DFT results

Lu/Ta co-substituted anatase TiO2 with 1 Lu and 1 Ta on the Ti sublattice per 16 f.u. (lowest in energy of the configurations tested, no applied stress, space group Pm) was studied in r2SCAN+rVV10 (remark: not checked against measurements), where its mean titanium–ligand distance equals 1.949 Å, its shortest Ti bond length equals 1.856 Å, its effective coordination number of Ti equals 5.9, its Δr_max(Ti) from the ideal site equals 0.14 Å, its mean lutetium–ligand distance equals 2.107 Å and its shortest Lu bond length equals 2.065 Å.
In/P co-substituted anatase TiO2 with 1 In and 1 P on the Ti sublattice per 16 f.u. (lowest in energy of the configurations tested, no applied stress, space group Pm) was studied in r2SCAN+rVV10 (remark: not checked against measurements), where its mean titanium–ligand distance equals 1.938 Å, its shortest Ti bond length equals 1.777 Å, its effective coordination number of Ti equals 5.7, its Δr_max(Ti) from the ideal site equals 0.16 Å, its mean indium–ligand distance equals 2.098 Å and its shortest In bond length equals 2.025 Å.
α-PbO2-type TiO2 with 1 Dy for Ti and 1 Ta for Ti in 16 formula units (lowest arrangement found, stress-free, space group P1) was studied in r2SCAN+rVV10 (remark: not checked against measurements; the α-PbO2-type cell's phonons weren't tested), where its mean titanium–ligand distance equals 1.939 Å, its effective coordination number of Ti equals 5.4, its mean tantalum–ligand distance equals 1.980 Å, its effective coordination number of Ta equals 5.7, its mean dysprosium–ligand distance equals 2.201 Å and its effective coordination number of Dy equals 5.8.
Within r2SCAN+rVV10, anatase-type TiO2 with 4 substitutional Sb and 1 vacancy, all on the Ti sublattice, per 12-formula-unit cell (most stable arrangement identified, P1 cell fully relaxed at 0 GPa) (remark: not checked against measurements) is found to have a mean titanium–ligand distance of 1.937 Å, an effective coordination number of Ti of 5.5, a mean antimony–ligand distance of 1.975 Å and an effective coordination number of Sb of 5.9.